Calculated properties

Q: What does PET-OMAD-S+D3(BJ) (machine-learned potential) give for a sheet of Mo₃S₂Se₃Te (No. 8) (2 layers)?
A: The cleaving energy is 0.97 J/m2.

Task: estimate the SevenNet-l3i5 (machine-learned potential) result for the (010) face of Zr₂Co₂Al (No. 71) (7.8 Å film).
Answer: surface formation energy 2.03 J/m2

Task: estimate the DFT (PBEsol) result for an Au-on-Mg substitution in MgZn₃Si₂O₈ (No. 44) (1 in 4).
Answer: ΔE_sub 7.45 eV

Q: What does DFT-LDA give for the (100) surface of Sc2BiO (P4/nmm) (10.5 Å film)?
A: The DOS within ~0.2 eV of E_F is 0.652 states/eV per atom.